[r²SCAN] In3AlSb2As2 (R3m), +2.4% biaxial strain in the (0001) plane, other dimensions held (remark: without LO-TO splitting): highest-frequency Γ mode without LO–TO splitting = 337 1/cm
[PBEsol] B33 NiTi (Cmcm), -1% biaxial strain in the (001) plane (remark: without LO-TO splitting): highest-frequency Γ mode without LO–TO splitting = 258 1/cm